| compound | symmetry | case | theory | remark | calculated band gap [eV] |
|---|---|---|---|---|---|
| Nb2TiVO8 | Imm2 | (010) surface, 10.0 Å film | HSE06 hybrid DFT | doubtful: a label or description may not fit the structure that was computed | 0.00 |
| LaIrZn intermetallic | P-62m | - | HSE06 hybrid DFT | - | 0.00 |
| LaAgCuGe2 (lanthanum silver copper germanide) | I-4m2 | (1 0 0) surface plane, 8.5 Å film | r2SCAN meta-GGA | - | 0.00 |
| Sc2ZrN3 (scandium zirconium nitride) | Immm | (0 0 1) surface plane, 19.1 Å film | MS-B86bl | - | 0.00 |
| Ta2CSeS | P2/m | - | rVV10 | - | 0.00 |
| Sn3ZnMgPb3S8 | Cm | - | DFT-LDA | - | 0.54 |
| Hf3Nb3B4 (hafnium niobium boride) | Amm2 | - | SCAN | - | 0.00 |
| Ag2GaS3 (silver gallium sulfide) | Cc | - | DFT-LDA | - | 0.00 |
| CuSnS3 (copper tin sulfide) | P21/m | - | r2SCAN+rVV10 | - | 0.00 |
| Au6In2Sn intermetallic | C2/m | (1 0 0) surface plane, 6.5 Å film | HISS | - | 0.00 |
| Y3Sb2Te | P-3m1 | - | HSE06 hybrid DFT | - | 0.00 |
| MnBaAs2O8 (1 0 0) | C2/m | 8.1 Å film | HISS | not the ground state | 2.74 |
| SrMg4 intermetallic | I4/m | - | vdW-DF3-opt2 | - | 0.00 |
| FeCo2Ni intermetallic | R3m | - | HSE06 hybrid DFT | - | 0.00 |
| NiPtSi2 (nickel platinum silicide) | Pmn21 | - | optB86b-vdW | - | 0.00 |
| Cr4Al | I4/m | - | HSE06 hybrid DFT | - | 0.00 |